Formula & Case & Functional & Remark & Result \\
\hline
interstitial F in the subsurface of Al-terminated NiAl(100) & F areal density 1.5 nm⁻², energetically preferred site in the top 2.15 Å of the solid & BEEF-vdW on rescaled rev-vdW-DF2 geometries & the same calculation in rev-vdW-DF2 missed its lab check on pure metals; the clean slab may be magnetic & F absorption energy relative to gas-phase HF − ½ H$_{2}$ (negative = exothermic) 1.83 eV \\
B in a subsurface interstitial site below the Si-terminated (021) surface of C49-TiSi$_{2}$ & axes a < c < b, 1.2 B atoms/nm², most stable site 2.37 to 4.73 Å deep & r2SCAN+rVV10 on rescaled rev-vdW-DF2 geometries & the same calculation in rev-vdW-DF2 missed its lab check on pure metals; the real surface would probably be partly covered by its own adatoms; a host atom moved far off its site & absorption energy of B relative to BH$_{3}$(g) − 3/2 H$_{2}$(g) (negative = exothermic) 0.33 eV; relative energy vs. surface B 1.12 eV \\
interstitial S in the subsurface of Al-terminated Al$_{3}$Ta(110) & S in its lowest-energy position at 2.15–5 Å depth, 1.4 atoms nm⁻² & rev-vdW-DF2 & this method missed its lab check on pure metals; metastable, as a structure with a displaced host atom lies over 1 eV lower & absorption energy (S referenced to gas-phase H$_{2}$S − H$_{2}$, negative = exothermic) 3.38 eV; relative energy vs. surface S 5.32 eV \\
subsurface interstitial B under the Al/Co-terminated CoAl(110) surface & 1.5 B atoms/nm², most stable site 2.15 to 4.3 Å deep & RPBE on rescaled rev-vdW-DF2 geometries & the same calculation in rev-vdW-DF2 missed its lab check on pure metals; a whole plane shifted sideways, so it may depend on the slab's size & absorption energy of B relative to BH$_{3}$(g) − 3/2 H$_{2}$(g) (negative = exothermic) 1.59 eV; relative energy vs. surface B 2.28 eV \\
interstitial S in the subsurface of Si-terminated PtSi(011) & b < a < c setting, S coverage 1.3 nm⁻², lowest-energy site ≤ 2.37 Å deep & BEEF-vdW on rescaled rev-vdW-DF2 geometries & the same calculation in rev-vdW-DF2 missed its lab check on pure metals; a host atom moved far off its site; metastable, as a structure with a displaced host atom lies lower & absorption energy (S referenced to gas-phase H$_{2}$S − H$_{2}$, negative = exothermic) 3.02 eV; relative energy vs. surface S 3.94 eV \\
interstitial F in the subsurface of Si-terminated ZrSi$_{2}$(021) & axes c < a < b, 1.6×10¹⁴ F atoms/cm², most stable site at most 2.58 Å deep & RPBE on rescaled rev-vdW-DF2 geometries & the same calculation in rev-vdW-DF2 missed its lab check on pure metals & F absorption energy relative to gas-phase HF − ½ H$_{2}$ (negative = exothermic) 1.48 eV; relative energy vs. surface F 2.63 eV \\
interstitial boron impurity just beneath the (111) face of molybdenum & B areal density 1.9 nm⁻², energetically preferred site in the top 2.15 Å of the solid & BEEF-vdW on rescaled rev-vdW-DF2 geometries & the same calculation in rev-vdW-DF2 missed its lab check on pure metals; a host atom moved far off its site & absorption energy of B relative to BH$_{3}$(g) − 3/2 H$_{2}$(g) (negative = exothermic) -0.08 eV; relative energy vs. surface B 0.85 eV \\
interstitial B in the subsurface of Al-terminated Al$_{3}$Ti(110) & B areal density 1.4 nm⁻², energetically preferred site in the top 2.15 Å of the solid & BEEF-vdW on rescaled rev-vdW-DF2 geometries & the same calculation in rev-vdW-DF2 missed its lab check on pure metals & absorption energy of B relative to BH$_{3}$(g) − 3/2 H$_{2}$(g) (negative = exothermic) -0.28 eV; relative energy vs. surface B -0.73 eV \\
interstitial sulfur beneath the stepped Ir(211) surface & S in its lowest-energy position at 2.15–4.3 Å depth, 1.4 atoms nm⁻² & RPBE on rescaled rev-vdW-DF2 geometries & the same calculation in rev-vdW-DF2 missed its lab check on pure metals; metastable, as a structure with a displaced host atom lies over 1 eV lower & absorption energy (S referenced to gas-phase H$_{2}$S − H$_{2}$, negative = exothermic) 4.85 eV; relative energy vs. surface S 6.89 eV \\
interstitial H in the subsurface of ferromagnetic Ni(100) & H areal density 1.8 nm⁻², energetically preferred site in the top 2.15 Å of the solid & r2SCAN+rVV10 on rescaled rev-vdW-DF2 geometries & the same calculation in rev-vdW-DF2 missed its lab check on pure metals & E$_{abs}$(H) vs. ½ H$_{2}$(g) (exothermic if < 0) 0.25 eV; relative energy vs. surface H 0.85 eV \\
subsurface interstitial N under the Cu(110) surface & 1.8 N atoms/nm², most stable site 2.15 to 4.3 Å deep & BEEF-vdW on rescaled rev-vdW-DF2 geometries & the same calculation in rev-vdW-DF2 missed its lab check on pure metals & absorption energy of N relative to NH$_{3}$(g) − 3/2 H$_{2}$(g) (negative = exothermic) 2.97 eV; relative energy vs. surface N 0.93 eV \\
subsurface interstitial B under the Al/Rh-terminated RhAl(110) surface & 1.3 B atoms/nm², most stable site up to 2.15 Å deep & r2SCAN+rVV10 on rescaled rev-vdW-DF2 geometries & the same calculation in rev-vdW-DF2 missed its lab check on pure metals & absorption energy of B relative to BH$_{3}$(g) − 3/2 H$_{2}$(g) (negative = exothermic) 0.57 eV; relative energy vs. surface B 0.99 eV \\